First-principles data

gas-phase oxidative addition of H2 to Ni(CO)3 to form NiH2(CO)3 by PW6B95-D3(BJ)//ωB97X-D3(BJ) (remark: the same calculation in ωB97M-V missed its lab check on transition metals' reaction enthalpies; a species has a lower, rearranged form; the path may end in a higher isomer of the product) -> reaction enthalpy at 298 K 72.2 kJ/mol
amorphous HfO2 on amorphous In3GaZn2O8, model's 8 O atoms bonded to two Hf and one Zn in the amorphous HfO2 in a stack by PBEsol on HSE06 geometries (remark: atoms' shifts narrowly missed their lab check; one small model of the interface; includes this model's interface dipole) -> mean initial-state O 1s binding-energy shift (relative to the mean line inside the amorphous In3GaZn2O8) -0.41 eV, lowest initial-state O 1s binding-energy shift (relative to the mean line inside the amorphous In3GaZn2O8) -0.94 eV, highest initial-state O 1s binding-energy shift (relative to the mean line inside the amorphous In3GaZn2O8) -0.19 eV
amorphous InGaZnO4, O atom (bonded to 2 Ga and 1 Zn; 3.14 Å from the defect) at an O vacancy holding one H (charge +1; as H on metal; the missing O was bonded to 1 Ga and 2 Zn; nearest metals Zn at 1.8 Å, Zn at 2.6 Å, Ga at 3.5 Å, Zn at 3.6 Å and Zn at 3.6 Å) by r²SCAN (remark: not checked against measurements; a learned potential made the glass; includes a lasting rearrangement of the glass; without the cell's charged background, about 0.2 eV higher per unit of positive charge; with the core hole its sign may differ) -> initial-state O 1s binding-energy shift (relative to its element's mean in the defect-free film) -0.04 eV, initial-state O 1s binding-energy shift (relative to the same atom without the defect) -0.12 eV
GaN, iridium interstitial defect (Ir_i), charge-state-specific ground-state geometry by r²SCAN (remark: not checked against measurements) -> lowest principal value of the elastic dipole (positive if it expands the crystal) (charge +1, Fermi level at the valence band top) 25.1 eV, middle principal value of the elastic dipole (positive if it expands the crystal) (charge +1, Fermi level at the valence band top) 26.2 eV, highest principal value of the elastic dipole (positive if it expands the crystal) (charge +1, Fermi level at the valence band top) 32.3 eV
4H-SiC [P63mc], fluorine interstitial defect (F_i), at the energy minimum of the migration path by HSE (remark: a rival form or path lies close; not checked against measurements) -> lowest principal value of the elastic dipole (positive if it expands the crystal) (charge -1, Fermi level at the valence band top) 11.2 eV, middle principal value of the elastic dipole (positive if it expands the crystal) (charge -1, Fermi level at the valence band top) 11.2 eV, highest principal value of the elastic dipole (positive if it expands the crystal) (charge -1, Fermi level at the valence band top) 15.9 eV
rutile TiO2 [P42/mnm], Cu on Ti's site, charge 0, spin 3/2, about C1 symmetry, nucleus: O with 3 Ti at 1.93 to 2.03 Å, 4.58 Å from the atom with the most spin, mean of 2 alike by PBEsol on HSE06 geometries (remark: a lower, rearranged state exists) -> isotropic ¹⁷O hyperfine coupling a -1.17 MHz, axial ¹⁷O hyperfine coupling b (A∥ = a + 2b) -2.25 MHz, quadrupole coupling eQVzz/h of ¹⁷O 1.03 MHz, net spin on the atom (in its Voronoi cell) 0.040 electrons
amorphous Al2O3 with 7.2 OH/nm², reaction Mo(CO)6 → Mo(CO)5* + CO at a full inhibitor layer of 2,2,6,6-tetramethyl-3,5-heptanedione (enol) (bound by Hthd + OH* → C11H19O2* + H2O; 1.8 per nm²), less one molecule per cell,, cell footprint 1.11 nm², gas pressure set to 10 Pa by transition-state theory on HSE06-D3(BJ)//r2SCAN+rVV10 (remark: not checked against measurements; one patch of a glass that a learned potential made; the slab has a lower form; with estimated vibrations) -> Arrhenius activation energy of the reaction from the adsorbed state (250 °C) 1.21 eV, log10 of the rate constant of the reaction from the adsorbed state in s⁻¹ (250 °C) 0.1, log10 of the reverse rate constant in s⁻¹ (250 °C) 5.6, log10 of the reaction probability per collision (250 °C) -9.9
a single Cu adatom at a close-packed step, with Ti in every second site of its edge, of Cu(100) by transition-state theory on PBEsol (remark: the same calculation in r2SCAN+rVV10 missed its lab check on barriers; the added element's arrangement is assumed) -> rate per path of hopping along the step's foot (25 °C) 210000 s⁻¹, rate per path of hopping along the step's foot (100 °C) 6e+06 s⁻¹, rate per path of hopping along the step's foot (250 °C) 2.7e+08 s⁻¹, rate per path of hopping along the step's foot (400 °C) 2.3e+09 s⁻¹
WS2 (3 layers, stacking AbA/BaB/AbA), anion positions in capital letters, lowest atomic plane first by DFT-LDA (remark: not checked against measurements) -> mean electrostatic potential at layer 2's atoms minus layer 1's (from the bottom) 11.8 mV, mean electrostatic potential at layer 3's atoms minus layer 2's (from the bottom) -11.8 mV
wurtzite Al0.75Sc0.25N doped with Zr (6.25% of cation sites), charge-compensated by cation vacancies (2.08% of cation sites), (0001) film, εxx = εyy = +3%, single SQS cell (Al32Sc12Zr3N48), single ferroelectric domain by r2SCAN+rVV10 (remark: this method missed its lab check; functionals disagree widely) -> piezoelectric constant d33,f of a clamped film (along its normal) 230.67 pm/V
CH3CNHC adsorbate on Rh(111) by r2SCAN+rVV10//rev-vdW-DF2 (remark: the same calculation in rev-vdW-DF2 missed its lab check; the slab's lower magnetic state isn't used) -> formation energy (against CH4(g), NH3(g) and H2(g)) 3.46 eV
cubic Pt [Fm-3m], freestanding 0.39 nm (100) film, number of atomic layers: 2, T: 300 K, transport axis: [011] by RPBE on rescaled PBEsol geometries (remark: not checked against measurements) -> ballistic conductance per width (Fermi level shifted by -0.2 eV) 6.31 G₀/nm, ballistic conductance per width (Fermi level shifted by -0.1 eV) 6.45 G₀/nm, ballistic conductance per width (Fermi level shifted by +0.1 eV) 8.66 G₀/nm, ballistic conductance per width (Fermi level shifted by +0.2 eV) 7.81 G₀/nm